Simulation summary

We ran r2SCAN molecular dynamics on the recoil ejection of O from the surface of (10-10)-oriented ruthenium with 1.1 × 10¹⁴ oxygen atoms/cm² added to its bare surface (single recoil event of 6.261 eV, outermost O knocked outward at 0° to the surface normal, 3 O-Ru bonds to the substrate, 0.92 nm² supercell at 0 K) and found that its magnetic moment within the O's atomic spheres (at 6.44 fs) is 0.03 μB, its magnetic moment within the O's atomic spheres (at 14.37 fs) is 0.83 μB, its magnetic moment within the O's atomic spheres (at 24.67 fs) is 1.10 μB, its magnetic moment within the O's atomic spheres (at 37.63 fs) is 1.27 μB and its magnetic moment within the O's atomic spheres (at 53.37 fs) is 1.36 μB.